Simulation summary

1. CsRbPb2Cl3IBr2 in No. 25: DFT (PBEsol) (remark: doubtful: the cell and its end members may not have kept one structure) mixing enthalpy with respect to Pmm2 Cs2Pb2Cl3IBr2 and Pmm2 Rb2Pb2Cl3IBr2 1.042 meV/atom